| formula | space group | theory | non-SOC r2SCAN band gap [eV] | lab value |
|---|---|---|---|---|
| monoclinic CaYAuTe₃ | P2₁/m | r²SCAN | 0.45 | - |
| monoclinic BaP₄O₁₁ | P2₁/c | r²SCAN | 6.05 | - |
| monoclinic sodium hydrogen sulfide | P2₁/m | r²SCAN | 3.97 | - |
| hexagonal cadmium telluride | P6₄22 | r²SCAN | 0.66 | CdTe (phase not stated): band gap 1.44 eV (298 K, one of two phases listed, phase not identified) |
| monoclinic KLiSiP₂ | C2/m | r²SCAN | 0.71 | - |
| Th(CO3)2 | C2/c | r²SCAN | 5.00 | - |
| rhombohedral K₃Cu₃As₂ | R-3m | r²SCAN | 1.45 | - |
| monoclinic metatelluric acid | P2₁/c | r²SCAN | 2.67 | - |
| monoclinic Zn₄Si₂O₇(OH)₂ | Cm | r²SCAN | 3.77 | - |
| monoclinic Rb₂CeY₂S₆ | C2/m | r²SCAN | 1.50 | - |
| orthorhombic BaIn₄Te₇ | Pmn2₁ | r²SCAN | 1.22 | - |
| MgAl2Se4 | R-3m | r²SCAN | 1.78 | - |
| orthorhombic K₂MgO₂ | Ibam | r²SCAN | 3.40 | - |
| monoclinic C₈H₇N₃ | P2₁/c | r²SCAN | 3.63 | - |
| trirutile zinc tantalate | - | r²SCAN | 3.45 | ZnTa2O6 (Pbcn): band gap 4.36 eV |
| Sr3Ca3TiS8 | R-3m | r²SCAN | 1.76 | - |